Q: What does r²SCAN give for Ga₇B₃ (space group R-3m, no. 166)?
A: The volume is 16.9 Å³ per atom.

Task: estimate the r²SCAN result for BeLu₂O₄ (space group C2/m, no. 12).
Answer: magnetic moment 0.00 μB per atom

Q: What does HSE give for H₂Si₃CO₅ (space group Fmm2, no. 42)?
A: The theoretical band gap is 7.08 eV.

Q: What does derived from the RPA on formation and cohesion (on r2SCAN's orbitals) give for Ca2Hf7O16 (space group R-3)?
A: The formation energy per O atom by the RPA is -5.82 eV.

Task: estimate the r²SCAN result for Pd₅CaC₃ (space group P-3m1, no. 164).
Answer: volume 15.0 Å³ per atom

Task: estimate the r²SCAN result for PbSr₂ (space group Pnma, no. 62).
Answer: shear modulus 15 GPa and Young's modulus 38 GPa

Task: estimate the r2SCAN+rVV10 result for MnRuSb2 (space group Pnnm).
Answer: formation energy -0.20 eV per atom

Q: What does r2SCAN+U give for GaSc₂FeCoO₇ (space group P6₃mc, no. 186)?
A: The magnetisation with spins free to turn is 0.00 T and the lead of the lowest order, collinear or not, over parallel spins is 139 meV per magnetic atom.